DFT results

| formula | system | theory | remark | segregation energy from an interstitial site in bulk RhAl (negative if bound) (most stable site) [eV] |
|---|---|---|---|---|
| interstitial O at the Σ5 (310)[001] symmetric tilt grain boundary in CsCl-type RhAl | one solute atom per 0.84 nm² | PBEsol | not checked against measurements | -2.87 |